DFT results

We ran MACE-MPA-0 (machine-learned potential) on monoclinic MgZn₂SeTe₂ (Cm) and found that its average volume per atom is 29 A^3/atom. When cubic Rb₂CrF₆ (Fm3̄m) ((001) plane strained biaxially by +1%) is calculated with GGA-PBE, the net magnetization is 0.2 Bohr magnetons per atom. When orthorhombic Al₃GaSb₂As₂ (Fmm2) ((001) plane strained biaxially by +0.8%) is calculated with PW91, the theoretical band-gap energy is 0.5 eV. We ran PET-OMat-S (machine-learned potential) on fcc Fe (Fm-3m) (remark: not the ground state) and found that its compression modulus is 105 GPa. In the lab, it shows a bulk modulus of 127 GPa (fcc, zero-pressure term of linear pressure fit, synchrotron X-ray diffraction). When tetragonal PZT 50/50 (I4mm) ((001) plane strained biaxially by +1.5%) is calculated with GGA-PBEsol, the strain energy per atom is 4.179 meV atom⁻¹ and the average in-plane stress (tensile positive) is 3.563 GPa. We ran GGA-PBEsol on K (Fm-3m) and found that its crystal density is 0.915 g/cm3, its average nearest-neighbour interatomic distance is 4.646 Å, its a is 6.571 Å and its min. NN distance for K is 4.646 Å. In experiments on K (bcc, Im-3m), the density is 0.86 g/cm³. When defect chalcopyrite zinc indium telluride is calculated with DFT-LDA, the lowest zone-center optical phonon frequency (negative if imaginary) is 50.14 cm⁻¹. When rhombohedral Zr₃NbC₄ (R3̄m) ((0001) plane strained biaxially by +1%) is calculated with DFT-LDA, the density of states within about 0.2 eV of the Fermi energy is 0.279 states/eV per atom. We ran GGA-PBE on cadmium chromium sulfide thiospinel and found that its conduction-band effective mass is 0.24 m_0. When orthorhombic Na₂ZnSnO₄ (C222₁) (using the Na₂ZnGeO₄ cell parameters) is calculated with HSE06@PBE, the theoretical band-gap energy is 3.6 eV. When L21 TiNi₂Ga (using the TiNi₂Al cell parameters) is calculated with rev-vdW-DF2, the density of states within about 0.2 eV of the Fermi energy is 0.855 states/eV per atom, the mean carrier speed at the Fermi energy is 2.843 10⁵ m/s and the largest single-site spin moment (m_max) is 0.000 μ_B. When MnP-type tungsten phosphide (at 6 gigapascals) is calculated with GGA-PBE, the longest W–X distance (X = first-shell neighbor) is 2.533 Å and the (V − V0)/V0 is -2.602 %. We ran PBE0@PBE on tetragonal lutetium tantalate (P4̄m2) (at 4.5 gigapascals) and found that its theoretical band-gap energy is 5.2 eV. We ran DFT-LDA on SbScSeTe2 (R3m) and found that its lowest zone-center optical phonon frequency (negative if imaginary) is 46.78 cm⁻¹. We ran GGA-PBEsol on orthorhombic SrY₂CoO₅ (Immm) ((001) plane strained biaxially by +1.2%) and found that its longest O–X distance (X = first-shell neighbor) is 2.392 Å and its strain perpendicular to the (001) plane is -0.747 %. When cubic Be₂NiCo (Fm3̄m) is calculated with GGA-PBE, the theoretical band-gap energy is 0.0 eV. When rutile tin dioxide ((001) plane strained biaxially by +2%, remaining dimensions unchanged) is calculated with SevenNet-l3i5 (machine-learned potential) (remark: without LO-TO splitting), the highest phonon wavenumber at q = 0 (without LO–TO splitting) is 678 cm⁻¹. Experimentally, unstrained SnO2 (rutile, P42/mnm) has a highest zone-centre phonon of 782 cm⁻¹ (single crystal, B2g, Raman active). We ran DFT-LDA on natrite (sodium carbonate) ((001) plane strained biaxially by -1.5%) and found that its conduction-band effective mass is 0.62 m_0. When triclinic Ba₂LaRuO₆ (P1̄) (-1% uniaxial deformation along [100]) is calculated with HSE06@PBE, the theoretical band-gap energy is 2.1 eV. We ran DFT-LDA on tetragonal ordered InP₀.₅As₀.₅ (P4̄m2) and found that its average volume per atom is 26 A^3/atom. We ran PBE+D3(BJ) on CdI2-type hafnium disulfide ((0001) plane strained biaxially by -3.6%) and found that its strain energy per atom is 32.70 meV atom⁻¹ and its average in-plane stress (tensile positive) is -7.082 GPa. We ran PET-MAD-S 1.6 (machine-learned potential) on monoclinic ordered Sn₂.₅Ge₁.₅C (Cm) and found that its Voigt–Reuss–Hill shear modulus is 29.95 GPa, its E_Hill is 77.88 GPa, its ν (Hill average) is 0.300, its empirical-model Hv is 4.522 GPa, its longitudinal sound velocity vl (polycrystalline) is 4.148 km s⁻¹ and its vt (polycrystal) is 2.216 km s⁻¹. When cubic MnIn₂O₄ (Fd3̄m) ((001) plane strained biaxially by +1.5%) is calculated with GGA-PBE, the largest single-site spin moment (m_max) is 4.011 μ_B, the strain energy per atom is 3.123 meV atom⁻¹ and the average in-plane stress (tensile positive) is 2.433 GPa. We ran rev-vdW-DF2 on monoclinic manganese phosphorus trisulfide (C2/m) (remark: doubtful) and found that its mh* (harmonic average over directions) is 1.055 m_0.